Calculated properties

1. K3NaH4 (space group Pm-3m): DFT-PBEsol (remark: doubtful: the cell and its end members may not have kept one structure) energy of mixing from NaH and KH in the Fm-3m structure 33.59 meV/atom
2. KNaH2 (space group P4/mmm): DFT-r2SCAN (remark: doubtful: the cell and its end members may not have kept one structure) energy of mixing from NaH and KH in the Fm-3m structure 57.56 meV/atom